Simulation summary

According to r2SCAN on HSE06 geometries, a Fe atom occupying a Si lattice site (Fe<sub>Si</sub>) in Si<sub>2</sub>N<sub>2</sub>O (Cmc2<sub>1</sub>) (charge 0, spin 2, about C1 symmetry, nucleus: Fe with 1 O at 1.77 Å and 3 N at 1.81 to 1.88 Å, part of the defect and with the most spin) (remark: transition-metal guests' couplings missed their lab check; the orbital term is left out, and may be large) has an isotropic ⁵⁷Fe hyperfine coupling a of -11.3 MHz and an axial ⁵⁷Fe hyperfine coupling b (A∥ = a + 2b) of 2.48 MHz.

According to PBEsol on HSE06 geometries, a Fe atom occupying a Si lattice site (Fe<sub>Si</sub>) in low quartz (SiO<sub>2</sub>) (charge -1, spin 5/2, about C2 symmetry, nucleus: Fe with 4 O at 1.83 to 1.84 Å, part of the defect and with the most spin) (remark: transition-metal guests' couplings missed their lab check; the orbital term is left out, and may be large) has an isotropic ⁵⁷Fe hyperfine coupling a of -15.6 MHz and an axial ⁵⁷Fe hyperfine coupling b (A∥ = a + 2b) of -0.10 MHz.

According to hybrid DFT (HSE06), the Fe interstitial (Fe<sub>i</sub>) in α-Al<sub>2</sub>O<sub>3</sub> (R-3c) (charge +1, spin 3/2, about Ci symmetry, nucleus: Fe with 6 O at 2.06 to 2.08 Å and 2 Al at 2.19 Å, part of the defect and with the most spin) (remark: transition-metal guests' couplings missed their lab check; the orbital term is left out, and may be large) has an isotropic ⁵⁷Fe hyperfine coupling a of -22.4 MHz and an axial ⁵⁷Fe hyperfine coupling b (A∥ = a + 2b) of -5.47 MHz.